Simulation summary

Calculations on H at the Σ19 (116)[1-10] symmetric tilt grain boundary in bcc Mo (one solute atom per 0.61 nm²) with RPBE (remark: only its sign in r2SCAN was checked against measurements) yield a Rice-Wang change in cleavage work per impurity atom (negative when embrittling), impurity left in place on cleavage of -0.32 eV.